DFT results

When Ta₃MgN₄ in P6₃/mmc is calculated with r2SCAN, from the Fermi surface, the mean plasma frequency is 3.15 eV.

We ran r2SCAN on InWN2 in P-6m2 and found that its rigidity modulus is 85 GPa and its Young's modulus is 216 GPa.

We ran r2SCAN on Li4RhN2 in P63/mmc and found that its net magnetic moment μ is 0.00 μ_B/atom.

When LuSc3Ir4 in Im-3m is calculated with r2SCAN, the ρph(300 K) along the best-conducting direction (r2SCAN) is 3.42 uOhm cm, the resistivity anisotropy ρ_max/ρ_min (r2SCAN) is 1.00, the electrical resistivity due to phonon scattering at 77 K, calculated with Ziman's formula and the r2SCAN functional is 0.56 uOhm cm, the temperature coefficient of resistivity (TCR) due to electron-phonon scattering at 300 K, calculated with r2SCAN is 0.365 % per K, the electron mean free time in the Drude model at 300 K is 105.9 fs and the ħω_p (r²SCAN) is 3.67 eV.

We ran r2SCAN+rVV10 on Sn₃Ge₄Si in R3m and found that its volume is 26.5 Å³/atom.

When NiGeO₃ in C2/m (temperature: 300) is calculated with Boltzmann equation in PET-OMat, on a structure that the potential relaxed and DFT didn't, the coherence (tunnelling) conductivity normalised to total κL at 300 K (BTE, MLIP force constants) is 1.21 %, the fraction of the scattering of heat-carrying phonons arising from four-phonon (4ph) processes at 300 K in a Boltzmann transport calculation with a machine learning interatomic potential (MLIP) is 4.8 %, the MLIP-BTE mean free path Λ50 at 50% thermal conductivity accumulation at 300 K is 66.9 nm, the aa component of the lattice thermal conductivity tensor at 300 K (phonon Boltzmann equation, ML interatomic potential) is 9.62 W m-1 K-1, the BTE-calculated LTC along the b axis at 300 K using a machine-learning force field (MLFF) is 26.29 W m-1 K-1 and the c-axis lattice thermal conductivity at 300 K from the Boltzmann transport equation with a machine-learned potential is 17.86 W m-1 K-1.

When rhombohedral YOF in R-3m is calculated with Boltzmann equation in r2SCAN, the off-diagonal share of the lattice thermal conductivity at 300 K from r2SCAN Boltzmann transport is 4.98 %, the κL anisotropy (max/min) at 300 K from the r²SCAN phonon BTE is 1.44, the κ_lat along the lowest-conductivity axis (T = 300 K, BTE, r²SCAN) is 5.85 W m-1 K-1, the mean relative phonon linewidth at 300 K (r2SCAN) is 2.6 % and the avg. lattice thermal conductivity (LTC) at 300 K with the r2SCAN meta-GGA is 7.58 W m-1 K-1.

We ran r2SCAN+U on the (001) surface of K4Ni3F10 in I4/mmm and found that its surface energy γ is 0.22 J/m^2.